First-principles data

With RPBE, we obtain for the (0001) facet of rhombohedral CrO3Rh (R-3) a non-dissociative CO2 adsorption energy with the RPBE functional of -0.19 eV.